monoclinic Bi2Sn6AuPd (C2, no. 5)
functional: DFT (PBEsol)
E_form: -0.17 eV per atom